Simulation summary

* rhombohedral ZrTaC [R3m]: GGA-PBEsol cell volume per atom 15 A^3/atom